Computed values

Within r2SCAN+rVV10//PBE0-D3(BJ), the gas-phase reaction SiH3CH3 → SiHCH3 + H2 (remark: the same calculation in ωB97M-V missed its lab check on main-group barriers; the saddle lies below the separated products) is found to have an activation enthalpy at 298 K (one step) of 239.4 kJ/mol.